first transition state in the aqueous cleavage of the Si-Si bond of SiH2(OH)-SiH(SiH3)2 (a cluster model of silicon) by OH⁻, 3 further explicit waters, etchant at 1 mol/L, direct path with no adduct; at this point: Si-O forms, Si-Si breaks and H transfer / ωB97M-V/SMD//B3LYP-D4 / WBI(Si–Si_leaving): 0.82 / IAO atomic charge at the Si centre: 0.97 e / leaving Si atom charge (IAO): -0.10 e / Si-O WBO (bond being formed): 0.24
Hf in place of Al at the 180° domain wall on (21-30) in wurtzite AlN, an IDB* with a kink every 2½ cells, whose step moves those kinks, at +4% biaxial strain across the polar axis, charge +1, one defect per 83 Å² of wall / r2SCAN on r2SCAN+rVV10 geometries (remark: not checked against measurements; uncorrected for its images' field, which can attract the wall) / energy of attraction between the defect and the domain wall (negative if they repel): 0.126 eV / absolute value of the defect energy difference between the two domains: 0.000 eV
gaseous CoI(CO), name: carbonyliodocobalt / ωB97X-D3(BJ) / R_Co–I: 2.448 Å / R_Co–C: 1.835 Å / angle C-Co-I: 180 °
amorphous ternary oxide containing indium and gallium in a mole ratio of 1 to 1, Ga atom (bonded to 5 O at 1.88 to 1.98 Å), defect-free, quenched sample 1 / r2SCAN with semicore states (remark: such values missed their lab check; a learned potential made the glass) / ⁷¹Ga QCC (C_Q): 9.0 MHz
gaseous W(PF3)3 / ωB97M-V//PBE0-D3(BJ) / ground-spin-state multiplicity: 1
single silver atom on the clean, distorted (100) face of cubic TaN, unreacted with the surface / RPBE (remark: the same calculation in r2SCAN+rVV10 missed its lab check; a soft, vacancy-free slab, unlike the real crystal) / energy required to remove the adatom from the surface to vacuum as a free atom: 1.32 eV
amorphous ternary oxide containing indium and zinc in a mole ratio of 1 to 3, In atom (neighbours O at 2.06, 2.07, 2.17, 2.27, 2.36 and 2.46 Å; nearest metal Zn at 3.17 Å; 3.31 Å from the defect) at interstitial H (charge 0; as H on metal; nearest metals Zn at 1.7 Å, Zn at 2.1 Å, Zn at 2.8 Å, Zn at 3.0 Å and Zn at 3.1 Å) / LAK on r2SCAN geometries (remark: a learned potential made the glass; the structure isn't a minimum in HSE06; this form is never the stable one in HSE06) / spin-up minus spin-down s-electron count in the atomic PAW sphere: -0.001 electrons / p spin population ρ_p inside the atom's PAW sphere: -0.001 electrons / d-projected spin population within the atomic PAW sphere: 0.000 electrons
ceria (CeO2), Ce-site Mg / DFT (r2SCAN) (remark: this charge state isn't settled) / magnesium Bader net charge at a total defect charge of +4: 1.78 e / magnesium Bader net charge at a total defect charge of +3: 1.78 e / magnesium Bader net charge at a total defect charge of +1: 1.77 e / magnesium Bader net charge at a total defect charge of 0: 1.78 e / magnesium Bader net charge at a total defect charge of -2: 1.79 e
single gas-phase pair of neutral C and Ti atoms, lowest electronic state found, relative to the separate atoms / scalar-relativistic Hartree-Fock (remark: not checked against measurements) / interatomic potential energy U(r) at r = 1.4 Å: 2.223 eV
amorphous indium gallium zinc oxide with an atomic ratio of In:Ga:Zn = 2:1:3, O atom (bonded to 2 In and 2 Zn at 1.91 to 2.27 Å), defect-free, quenched sample 1 / HSE06 on r2SCAN geometries (remark: such values missed their lab check; a learned potential made the glass) / C_Q(¹⁷O): -2.59 MHz
Mo (bcc) sigma-5 (310)[001] symmetric tilt boundary containing Sc, substituting on the most open Mo site, one solute atom per 0.78 nm² / DFT (r2SCAN) (remark: this method missed its lab check) / segregation energy relative to a substitutional site in bulk Mo (negative = favorable segregation): -0.34 eV
α-As2Te3, As-site Cr, on the 4i site with 6 Te neighbours at a mean 2.87 Å / hybrid DFT (HSE06) (remark: this method missed its lab check) / only stable charge state: 0.00 e
single gas-phase pair of neutral V and Tl atoms, lowest electronic state found, positive if the Tl end is positive / scalar-relativistic r2SCAN / electric dipole moment at an internuclear distance of 1.3 Å: -0.25 D / electric dipole moment at an internuclear distance of 1.4 Å: -2.10 D / electric dipole moment at an internuclear distance of 1.5 Å: -2.12 D / electric dipole moment at an internuclear distance of 1.6 Å: -1.98 D / electric dipole moment at an internuclear distance of 1.8 Å: -0.72 D / electric dipole moment at an internuclear distance of 2 Å: -1.16 D
the gas-phase dissociative ionization e⁻ + GaCl(OH2) → GaCl⁺ + H2O + 2 e⁻ / ωB97M-V//ωB97X-D3(BJ) (remark: not checked against measurements) / 0 K thermochemical limit for the reaction: 10.22 eV
addition channel of the gas-phase MoO2F2 + H2 reaction leading to MoH(O)(OH)F2 / ωB97M-V//ωB97X-D3(BJ) (remark: not checked against measurements) / activation enthalpy at 298 K relative to the separated reactants on the singlet surface: 158.5 kJ mol⁻¹
aqueous oxidation of the Si-Si bond of Si(OSiH3)3-SiH3 (a cluster model of silicon under its native oxide) by HO2⁻, 3 further explicit waters, etchant at 1 mol/L, multistep oxidation / ωB97M-V/C-PCM//B3LYP-D4 (remark: this method missed its lab check) / G_rel of the reactant complex (RC) at 25 °C, with the infinitely separated reactants set to zero: 34.4 kJ mol⁻¹ / ΔG of the adduct intermediate with respect to the separate reactants at 25 °C: -11.3 kJ mol⁻¹ / Gibbs free energy change from the separate reactants to transition state 2 (Si–O bond formation, Si–Si and O–O bond rupture, H transfer) at 25 °C: 21.9 kJ mol⁻¹ / relative Gibbs energy of the post-reaction complex (25 °C, separated reactants as zero): -555.5 kJ mol⁻¹
amorphous HfO2 with 6.7 OH per nm², tetrakis(dimethylamido)hafnium adsorbed on a full inhibitor layer of trimethoxy(propyl)silane (bound by Si(nPr)(OMe)3 + H* → SiC5H13O2* + CH4O; 2.5 per nm²), 1.19 nm² cell / transition-state theory on HSE06-D3(BJ)//r2SCAN+rVV10 (remark: not checked against measurements; one patch of a glass that a learned potential made; with estimated vibrations) / log10 of the molecular desorption rate constant in s⁻¹ at 150 °C: 12.1
amorphous indium gallium zinc oxide with an atomic ratio of In:Ga:Zn = 1:4:1, Ga atom (bonded to 4 O; 2.46 Å from the defect) at an O vacancy holding two H (charge 0; as two H on metals; the missing O was bonded to 1 In and 2 Ga; nearest metals Ga at 2.1 Å, Ga at 2.4 Å, In at 2.5 Å, Ga at 2.9 Å and Ga at 3.3 Å) / HSE06 on r2SCAN geometries (remark: such values missed their lab check; a learned potential made the glass) / ⁷¹Ga QCC (C_Q): 27.8 MHz
4H-CSi, carbon divacancy, on the quasi-cubic site of C and the quasi-cubic site of C, net spin 0 μB at charge 0 and 1 μB at charge -1 / r2SCAN + one-dimensional multiphonon theory with HSE06 coupling (remark: from an extrapolated curve; such values missed their lab check badly, and real capture can be far faster) / direct multiphonon electron capture cross-section at room temperature, charge state 0: 1.2e-15 cm²
Al(CH3O)(CH3)(ads) → Al(CH3O)(ads) + CH3(ads) on Al3Ta(110) with Al termination / optB88-vdW//rev-vdW-DF2 (remark: the same calculation in rev-vdW-DF2 missed its lab check) / forward activation barrier from the adsorbed reactant: 1.03 eV
loss of F⁻ from gaseous MgF(OH)⁻ to give Mg(OH) / ωB97M-V//ωB97X-D3(BJ) (remark: not checked against measurements) / ΔE of dissociation at 0 K: 3.12 eV
bare TiN(100), N atom (in C2H6N; bonded to 2 C, and to Ti of the surface) of the adsorbed product of the step HfCp(NMe2)3 → Hf(C5H5)(NMe2)2* + NMe2*, coverage 0.86 per nm² / r2SCAN+rVV10 (remark: the program warned about the relaxation's electronic state; the product may have lower forms) / nitrogen–carbon bond length: 1.44 Å / nitrogen–titanium bond distance to the surface: 2.01 Å / height above the topmost non-hydrogen atom of the adsorbate-free surface: 2.1 Å
borophosphosilicate glass with a 3:2:14 molar ratio of boron to phosphorus to silicon (model composition Si28B6P4O75), one triplet O2 molecule, at one cell's lowest site, centred 3.01 Å from the nearest atom of the undisturbed glass, closest contact O to O 3.05 Å / PBE0-D3(BJ) on r2SCAN+rVV10 geometries (remark: not checked against measurements; the glass is a bond-switching model; the search can miss sites where the gas takes an electron or reacts) / binding energy of the dissolved species in the host (free gas as zero, negative if bound): -0.20 eV
an isolated pair of neutral Br and Pb atoms, lowest electronic state found, relative to the separate atoms / scalar-relativistic MP2 (remark: not checked against measurements; lacks spin-orbit coupling, which matters here) / interatomic potential energy U(r) at r = 1.8 Å: 6.775 eV / interatomic potential energy U(r) at r = 2 Å: 0.690 eV / interatomic potential energy U(r) at r = 2.2 Å: -2.045 eV / interatomic potential energy U(r) at r = 2.4 Å: -3.111 eV
amorphous Ga2O3, O atom (bonded to 3 Ga; 3.00 Å from the defect) at an O vacancy (charge +2; the missing O was bonded to 3 Ga; nearest metals Ga at 2.4 Å, Ga at 2.4 Å, Ga at 3.0 Å, Ga at 3.2 Å and Ga at 3.5 Å) / DFT (r2SCAN) (remark: not checked against measurements; a learned potential made the glass; includes a lasting rearrangement of the glass; without the cell's charged background, about 0.2 eV higher per unit of positive charge; with the core hole its sign may differ) / initial-state O 1s binding energy relative to the average for oxygen in the defect-free film: 0.10 eV / O 1s binding energy shift in the initial-state approximation, relative to the same atom without the defect: 0.12 eV
zirconium-doped rocksalt AlN, dopant site fraction 6.25%, compensating cation-vacancy site fraction 2.08%, stress-free, one quasi-random Al44Zr3N48 cell / DFT (LDA) (remark: not checked against measurements) / cell parameter a: 4.061 Å
Ru(0001) slab with an ordered (2×2) overlayer of O adatoms in threefold hcp positions (¼ monolayer), O atom (bonded to 2 H, and to Ru of the surface) of intact adsorbed H2O, coverage 0.99 per nm² / r2SCAN+rVV10 / oxygen–hydrogen bond length: 0.97 Å / oxygen–ruthenium bond distance to the surface: 2.24 Å / height above the topmost non-hydrogen atom of the adsorbate-free surface: 1.0 Å
an isolated pair of neutral Cr and Kr atoms, lowest electronic state found, head-on collision, by centre-of-mass energy / scalar-relativistic Hartree-Fock (remark: not checked against measurements) / distance of closest approach at 1000 eV: 0.565 Å / distance of closest approach at 3000 eV: 0.3904 Å
atomic H adsorbate on a free-standing single layer of MoSe2, coverage 0.66 per nm² / r2SCAN+rVV10 (remark: not checked against measurements) / E_ads (negative for stable adsorption): -1.06 eV / adsorption energy relative to ½ H2: 1.28 eV
gas-phase dissociation GeMeF3 → GeMeF2 + F / r2SCAN-D4//ωB97X-D3(BJ) (remark: not checked against measurements) / D_0: 5.43 eV
cyclo[CH2CH2CH2CH2CHCH] adsorbed on W(110) / r2SCAN+rVV10//rev-vdW-DF2 (remark: the same calculation in rev-vdW-DF2 missed its lab check) / adsorption energy (negative values indicate binding): -2.24 eV / formation energy ΔE_f with respect to gaseous CH4 and H2: 3.67 eV
gaseous Mo(EtCp)(CO), name: carbonyl(ethylcyclopentadienyl)molybdenum / B2GP-PLYP-D3(BJ)//ωB97X-D3(BJ) (remark: this method's mean absolute error is over its lab check's limit; spin-contaminated) / adiabatic IE: 6.29 eV